Computed values

With PBE, we obtain for a sheet of TaS2 (two layers, parallel, S over S) a D(E) averaged from about 0.2 eV below to about 0.2 eV above EF of 0.488 states/eV per atom.